First-principles data

Q: What does r²SCAN give for polar orthorhombic (Pca21) Hf0.5Zr0.5O2 with Sc on 3.12% of the cation sites and Ta on 3.12% of the cation sites (stress-free, one quasi-random Hf15Zr15ScTaO64 cell, uniform polarization reversal with the polar and spacer layers swapping roles) (remark: not checked against measurements; another path to the same state is lower)?
A: The switching barrier is 63.0 meV per formula unit.

Task: estimate the HSE06 on r2SCAN+rVV10 geometries result for polar orthorhombic (Pca21) HfO2 with Nb on 12.5% of the cation sites and N on 6.25% of the anion sites (stress-free, one quasi-random Hf28Nb4O60N4 cell, uniform polarization reversal with oxygen crossing the cation planes, through Pbcm) (remark: not checked against measurements).
Answer: switching barrier 174.0 meV per formula unit